DFT results

| Crystal | Symmetry | Case | Method | Remark | Result |
|---|---|---|---|---|---|
| uncovered (111) face of rhodium | - | N atom (in H3N2; bonded to 2 H and N, and to Rh of the surface) of the adsorbed product of the step N2H4 → NHNH2* + H* (N2H4 dissociates at a bond to H), 1.01 nm⁻² coverage | RPBE ΔSCF on r²SCAN+rVV10 geometries | not checked against measurements; the product may have lower forms | N 1s core-level shift relative to N bonded to 2 H and one N in gas-phase N2H4 after adding the work function of the adsorbate-free surface -0.44 eV |
| C interstitial at the asymmetric Σ17 (1 -5 5)/(-7 -1 1) grain boundary in bcc Mo (misorientation 61.9°) | - | rank 54 among 64 sites, lowest MLIP energy first, solute density 0.71 nm⁻² | r²SCAN + Landauer transport | this method missed its lab check on pure metals' clean boundaries | ΔRA relative to the clean boundary 0.031 fΩ m²; area-normalized resistance 0.983 fΩ m²; mean electron reflectance with the (1 -5 5) grain as the incident side 52.9 %; mean electron reflectance with the (-7 -1 1) grain as the incident side 55.5 %; Landauer–Büttiker conductance per unit area 0.5510 ×10¹⁵ S/m² |
| gaseous BBr2(OMe2) | - | name: dibromo(dimethyl ether)boron | ωB97M-V//ωB97X-D3(BJ) | not checked against measurements | adiabatic electron affinity EA_ad (anion fragments into a weakly bound complex) 1.20 eV |
| bare TiN(100) | - | reaction RuCp2 → C10H9Ru* + H* (by C-H scission, with the H going to the surface's N; RuCp2 = bis(cyclopentadienyl)ruthenium) at a full inhibitor layer of pyridine (bound by pyridine → C5H4N* + ½ H2; 4.5 per nm²), less one molecule per cell,, 1.78 nm² cell | rev-vdW-DF2//r²SCAN+rVV10 | not checked against measurements; other bonds change too; the inhibitors move aside, over an unknown barrier | final-state energy with products adsorbed, relative to reactants at infinite separation 1.60 eV |
| monoclinic (P21/c) Hf0.5Zr0.5O2 with Al on 6.25% of the cation sites, Ge on 3.12% of the cation sites and compensating vacancies on 1.56% of the O sites | - | stress-free, one quasi-random Zr15Hf14Al2GeO63 cell | PBEsol | not checked against measurements | total energy difference with respect to the polar Pca2_1 polymorph -40.7 meV per formula unit |
| lone cobalt adatom on Co(0001) | - | - | RPBE | the same calculation in r2SCAN+rVV10 missed its lab check on metal adatoms | adatom adsorption energy E_ads (gas-phase atom as zero, negative if bound) -3.358 eV |
| reaction Co(CH2CHCH2)(CO)3(g) + 2 SiH4(g) → CoSi2(s) + 3/4 CH3CHCH2(g) + 3/8 C2H4(g) + 3 CO(g) + 7/2 H2(g) | - | - | ωB97M-V with measured sublimation enthalpies and rev-vdW-DF2's formation energy of the solid | this method missed its lab check | reaction enthalpy ΔH at T = 298 K -1.99 eV |
| Zn-site-doped InGaZnO4 (R3m, Hf/(Hf + Zn) = 6.25 at.%, N_Hf = 7.7×10²⁰ cm⁻³) | - | Ga/Zn layer-ordered crystal, periodic neutral dopants, pristine r2SCAN cell, no SOC | LAK on r²SCAN geometries | the same calculation in HSE06 missed its lab check | calculated shift in bandgap energy from the undoped to the doped crystal (host-like band edges) 0.048 eV |
| insertion reaction BCl3 + SiH2 → BCl2SiH2Cl in the gas phase | - | - | ωB97M-V//ωB97X-D3(BJ) | - | ΔHr(T = 298 K) -218.6 kJ mol⁻¹; reaction free energy ΔG at 100 °C and 1 bar -166.6 kJ mol⁻¹; reaction free energy ΔG at 200 °C and 1 bar -152.0 kJ mol⁻¹; reaction free energy ΔG at 300 °C and 1 bar -137.5 kJ mol⁻¹; reaction free energy ΔG at 400 °C and 1 bar -123.0 kJ mol⁻¹ |
| diamond-cubic Ge | Fd-3m | B on Ge's site next to interstitial O, at the measured lattice, charge -1 | r2SCAN | - | 3-atom average of the Ge net atomic charge (Bader) at 4.4 Å from the defect center -0.02 e |
| the aqueous equilibrium [Ce(H2O)8]³⁺ + F⁻ ⇌ [CeF(H2O)7]²⁺ + H2O | - | - | ωB97M-V/C-PCM//B3LYP-D4 with no outer waters | the same calculation in ωB97M-V/SMD missed its lab check | decadic logarithm of the complexation constant at 25 °C 24.5 |
| α-PbO2-structured TiO2 with 2 Ti replaced by La and 2 O replaced by F in a cell of 8 formula units | - | lowest-energy configuration found, relaxed to zero stress, space group P-1 | r²SCAN+rVV10 | not checked against measurements; the α-PbO2-type cell is partly reconstructed; the α-PbO2-type cell's phonons weren't tested | smallest unit-cell parameter 4.749 Å; length of the second-longest cell vector 5.173 Å; longest lattice parameter 5.741 Å; formula-unit volume 35.14 Å3; largest deviation of an atom from its ideal position 0.69 Å |
| polar orthorhombic (Pca21) Hf0.5Zr0.5O2 with Cd on 3.12% of the cation sites and compensating vacancies on 1.56% of the O sites | - | stress-free, one quasi-random Zr16Hf15CdO63 cell, uniform polarization reversal through the tetragonal structure | PBEsol | the same calculation in r2SCAN+rVV10 missed its lab check; real films switch at far lower fields | intrinsic Ec from the steepest slope of the path (forward) 10.9 MV/cm; backward-switching intrinsic Ec, from the steepest gradient of the energy–polarization path 9.7 MV/cm |
| amorphous In-Ga-Zn oxide (In:Ga:Zn = 5:1:6) | - | O atom (bonded to 2 In and 2 Zn; 3.48 Å from the defect) at an O vacancy holding two H (charge 0; as two H on metals; the missing O was bonded to 1 In, 1 Ga and 1 Zn; nearest metals Zn at 1.9 Å, Ga at 1.9 Å, In at 2.3 Å, Zn at 3.4 Å and Zn at 3.5 Å) | r2SCAN | not checked against measurements; a learned potential made the glass; with the core hole its sign may differ | initial-state O 1s core-level binding energy shift relative to the O average in the defect-free film -0.05 eV; initial-state O 1s core-level shift (CLS) from the same atom's binding energy in the pristine structure -0.12 eV |
| a free-standing (010) film of 6 cation layers cut from polar orthorhombic (Pca21) HfO2 | - | polar axis c, with 1 H2O taken up on each face per 26 Å² cell | r²SCAN+rVV10 | the same calculation in HSE06 missed its lab check; sensitive to the arrangement of H; the k-mesh can miss a band edge | IP (bulk VBM, average of both sides) 6.97 eV |
| amorphous Al2O3 with 7.2 OH per nm² | - | reaction Mo(CO)6 → Mo(CO)5* + CO at a full inhibitor layer of ethanethiol (bound by EtSH + OH* → C2H5S* + H2O; 4.5 per nm²), less one molecule per cell,, 1.11 nm² cell, gas at 10 Pa | transition-state theory on optB88-vdW//r²SCAN+rVV10 | not checked against measurements; one patch of a glass that a learned potential made; the slab has a lower form; with estimated vibrations | log10 of the surface reaction rate constant relative to the adsorbed state, k in s⁻¹, T = 250 °C 0.4 |
| hexagonal pentatitanium trisilicide (Ti5Si3) | P63/mcm | sodium diffusing by the vacancy mechanism, substituting for Ti, as a complex with a vacant Ti site | PBEsol on r²SCAN geometries | not checked against measurements; activation energies built on it missed their lab check | migration energy along [001] 2.76 eV; upper bound on the 3D migration barrier 3.34 eV; peak energy of the highest impurity–vacancy exchange step, measured from the most strongly bound impurity–vacancy pair 1.16 eV |
| amorphous SiO2 with 4.1 OH/nm² | - | band of the bend of CH bonded to two C (the 3rd highest in wavenumber of 6 such; 2 modes per cell) at the reacting site after the step O-H* + SiPh(OMe)3 → O-SiPh(OMe)2* + MeOH, simulation cell of 1.5 nm² | PBEsol | such values missed their lab check in r2SCAN+rVV10; one small patch, and a learned potential made the glass; the product may have lower forms | intensity-weighted centroid of the harmonic frequencies 1142 cm⁻¹ |
| ruthenium vacancy defect in the amorphous phase of Ru50Zr50 | - | site-averaged | PBEsol on r²SCAN geometries | not checked against measurements; a learned potential made the glass; sites were chosen for an easy hop of the host's atom | migration barrier for a neighbouring Ru atom jumping into the vacancy 1.02 eV |
| gas-phase dissociative ionization e⁻ + BCl2(acac) → BCl(acac)⁺ + Cl + 2 e⁻ | - | acac: acetylacetonato | r²SCAN-D4//ωB97X-D3(BJ) | not checked against measurements | thermochemical threshold at 0 K 9.50 eV |
| a-InGaZnO (In:Ga:Zn = 3:1:2) | - | O atom (neighbours Zn at 1.91 Å (which has 4 O), In at 2.03 Å (4 O), In at 2.12 Å (5 O)), defect-free, melt-quenched sample 3, broadened by 1 eV, energy scale aligned to the experimental peak of ZnO | LAK with a full core hole on r²SCAN geometries | not checked against measurements; a learned potential made the glass | maximum cross-section σ_max of the 1st of 2 O K-edge absorption peaks 0.93 Mb; O K-edge absorption cross section at the 2nd of 2 peaks 0.77 Mb |
| a parallel bilayer of PtS2 on H-MoTe2 with its upper layer shifted 5/6 of the cell's long diagonal from AbA AbC stacking | - | sites lettered from the bottom, anions in capitals, strained to a common lattice, AbA BcA is at 1/3 | r²SCAN+rVV10 | not checked against measurements | relative energy vs. AbA BcA stacking 70.36 meV per unit cell; interlayer spacing d (between the facing atomic planes) 3.675 Å; electrostatic potential offset between vacuum plateaus (top minus bottom) -163.8 mV |
| additional H atom in a-Cu50Zr50 | - | in one cell, at the highest saddle of the easiest endless path, with nearby atoms Cu 1.72, Zr 2.03, Zr 2.05, Zr 2.53 Å away, without zero-point energy | r2SCAN | this method missed its lab check on diffusion barriers; for H in metallic glasses such barriers are mostly above the measured ones; a learned potential made the glass | overall activation barrier per atom for permeation from H2 in the gas phase -0.22 eV; Ea,diff 0.67 eV |
| otherwise H-terminated Si(111) | - | reaction Cl* + H* → HCl(g) (recombinative desorption) at two neighbouring top atoms (Si-Cl and Ge-H), surface supercell of 1.15 nm² | r²SCAN+rVV10 | this method missed its lab check on barriers; a state with two lone dangling bonds may have a lower, spin-polarized form; the saddle may be that of another motion | activation energy 2.70 eV; barrier for the back reaction of the adsorbed products 0.03 eV; overall energy barrier including desorption (largest rise from any state to a later one) 2.93 eV |